First-principles data

Crystal & Space group & Case & Theory & Remark & Result \\
\hline
intermetallic ScAl & Pm3̄m, no. 221 & Nb diffusing by the vacancy mechanism, substitutional on the Sc site, paired with V_Sc & r2SCAN meta-GGA & not checked against measurements; the whole cell distorts, so it may depend on the cell's size; activation energies built on it missed their lab check & activation energy for migration in three dimensions 1.68 eV; highest transition-state energy among the impurity hops, referenced to the ground-state impurity–vacancy complex 1.68 eV \\
diffusion of the pair of substitutional Al and a vacancy on Ta sites along the (10-13) twin boundary in WC-type TaN & - & - & RPBE & not checked against measurements & migration barrier along [12̄10] 2.30 eV; migration barrier along [303̄2̄] 4.61 eV \\
diffusion of the pair of substitutional S and a vacancy on Ir sites along the Σ3 (112)[11̄0] symmetric tilt grain boundary in CsCl-type IrAl & - & - & RPBE & not checked against measurements; a lower path may exist & migration barrier along [11̄0] 3.50 eV \\
Ag & Fm-3m & Ni migration by the vacancy mechanism, on Ag's site, paired with a vacancy of Ag & RPBE on r2SCAN geometries & not checked against measurements & activation energy for migration in three dimensions 0.92 eV; highest transition-state energy among the impurity hops, referenced to the ground-state impurity–vacancy complex 0.92 eV; solute–vacancy binding enthalpy at 0 K (positive when the pair is bound) 0.01 eV \\
hafnium carbide & Fm3̄m, no. 225 & Si diffusing by the vacancy mechanism, substitutional on the Hf site, paired with V_Hf & PBEsol on r2SCAN geometries & not checked against measurements; a lower path may be missing; activation energies built on it missed their lab check & activation energy for migration in three dimensions 4.19 eV; highest transition-state energy among the impurity hops, referenced to the ground-state impurity–vacancy complex 1.89 eV \\
rhenium & P6₃/mmc, no. 194 & Rh diffusing by the vacancy mechanism, substitutional on the Re site, paired with V_Re & RPBE on r2SCAN geometries & not checked against measurements & activation energy for migration in three dimensions 1.92 eV; highest transition-state energy among the impurity hops, referenced to the ground-state impurity–vacancy complex 1.92 eV; solute–vacancy binding enthalpy at 0 K (positive when the pair is bound) 0.06 eV \\
Ti3SiC2 & P63/mmc & La migration by the vacancy mechanism, on Si's site, paired with a vacancy of Si & optB86b-vdW on r2SCAN geometries & not checked against measurements; activation energies built on it missed their lab check & activation energy for migration within the (001) plane 0.71 eV; highest transition-state energy among the impurity hops, referenced to the ground-state impurity–vacancy complex 0.39 eV \\
zirconium carbide & Fm3̄m, no. 225 & Os diffusing by the vacancy mechanism, substitutional on the C site, paired with V_C & RPBE on r2SCAN geometries & not checked against measurements; activation energies built on it missed their lab check & activation energy for migration in three dimensions 1.96 eV; highest transition-state energy among the impurity hops, referenced to the ground-state impurity–vacancy complex 1.96 eV \\